formula  symmetry  functional  net magnetic moment [μB per atom]
Cs2CuScCl6  Fm-3m  r²SCAN+rVV10  0.0
AuGePt4Sc  P4/mmm  DFT-r2SCAN  0.0
Al2CuSiSr  I4mm  DFT-PBE  0.0
CrMnP  P-62m  DFT-PBE  0.8